compound	case	method	length of its Si-Si bond to the surface (before the kick) [Å]	mean Si-Cl bond length within the group (before the kick) [Å]	total Bader charge of the group (before the kick) [e]
H-terminated Si(100)-(2×1) (one H per dimer atom) after addition of 5.1 HCl per nm²	recoil ejection of SiCl3 from the surface, center-of-mass impulse on SiCl3 along the outward normal, with its Si atom 1.07 Å below the highest atom and 1 Si-Si bond to the substrate, cell area 1.18 nm², T = 0 K	r2SCAN	2.34	2.04	-0.34